Simulation summary

When a near-interface Ge vacancy in GeO$_2$/Ge(001) (0.9 Å into the Ge from interface 1, at a site bonded to 2 Ge + 2 O) is calculated with HSE06 (remark: one site in one model; the carrier is trapped on other atoms nearby; this method missed its lab check), the A$_{iso}$(73Ge) of the atom with the highest spin population, q = -1 is -204.0 MHz. We ran HSE06 on V_Ge near the interface of HfO$_2$/SiO$_2$ on Si$_{0.75}$Ge$_{0.25}$(001) strained to Si (3.1 Å deep in Si$_{0.75}$Ge$_{0.25}$, measured from interface 4 (lower (001) face of Si$_{0.75}$Ge$_{0.25}$ against SiO$_2$), 2 Ge + 2 Si neighbours) (remark: one site in one model; this method missed its lab check) and found that its A$_{iso}$(73Ge) of the atom with the highest spin population, q = -1 is -156.8 MHz.